First-principles data

With GAM, we obtain for the (110) surface of MgTiAuAg [F-43m] (11.4 Å film) (remark: doubtful: it includes the strain energy of another functional's geometry) a surface energy of 1.34 J/m².
With MACE-MPA-0 (machine-learned potential), we obtain for a (0001)-oriented surface of FeCr3 [R-3m, #166] (6.4 Å film) a surface energy of 3.15 J/m².
Calculations on a (010)-oriented surface of CoPTe [P2_1/c, #14] (5.8 Å film) with mBEEF (remark: doubtful: it includes the strain energy of another functional's geometry) yield a surface energy of 0.98 J/m².
With MS1, we obtain for the (110) surface of Ge2SnTe4 [C2/m] (7.7 Å film) (remark: doubtful: it includes the strain energy of another functional's geometry) a surface energy of 0.22 J/m².
With HISS, we obtain for the (11-20) surface of ScZrPSe [R3m] (5.5 Å film) (remark: doubtful: it includes the strain energy of another functional's geometry) a surface energy of 1.35 J/m².
With hybrid DFT (HSE06), we obtain for a (001)-oriented surface of Zn3NiPt [C2/c, #15] (6.4 Å film) (remark: doubtful: it includes the strain energy of another functional's geometry) a surface energy of 1.27 J/m².
With DFT (LDA), we obtain for a (10-10)-oriented surface of AlAgSe2 [R-3m, #166] (6.4 Å film) (remark: doubtful: it includes the strain energy of another functional's geometry) a surface energy of 0.38 J/m².
Calculations on the (10-11) surface of Ta2Mo5 [R-3m] (3.8 Å film) with r2SCAN+SOC yield a surface energy of 3.24 J/m².
With DFT (PBEsol), we obtain for the (110) surface of CaIn2SnBi2 [Pmc21] (8.5 Å film) a surface energy of 0.44 J/m².
Calculations on the (001) surface of Co2Cu2Al [I4/mmm] (14.2 Å film) with hybrid DFT (HSE06) (remark: doubtful: it includes the strain energy of another functional's geometry) yield a surface energy of 0.54 J/m².
With hybrid DFT (HSE06), we obtain for the (001) surface of Ca4PdIn [C2/c] (5.6 Å film) (remark: doubtful: it includes the strain energy of another functional's geometry) a surface energy of 0.56 J/m².
Calculations on a (001)-oriented surface of IrAsTe [P2_13, #198] (9.2 Å film) with hybrid DFT (HSE06) yield a surface energy of 1.22 J/m².